Calculated properties

Crystal, Symmetry, Case, Theory, Remark, Highest Γ-point phonon frequency [1/cm]
AlB7N6P2, Pm, -, GFN1-xTB (tight binding), without LO-TO splitting, 1766
monoclinic SSeSn, "P2/m, monoclinic", "uniaxial [001] strain of +3%, laterally clamped", MACE-MPA-0+D3(BJ) (machine-learned potential), without LO-TO splitting, 284